Computed values

1. TiN(111), with a full layer of NH in the places of the next N, reaction N-H* + TiCl4 → N-TiCl3* + HCl (first ligand exchange), 0.93 nm² cell: rev-vdW-DF2//r²SCAN+rVV10 (remark: not checked against measurements) adsorption energy prior to reaction, negative for binding -0.89 eV, overall reaction energy, from separated reactants to separated products -0.41 eV, reaction energy at the most stable site found, from separated reactants to separated products -0.69 eV, reaction energy excluding product desorption (separated reactants to adsorbed products) -0.80 eV, energy needed to release the adsorbed product into the gas phase 0.39 eV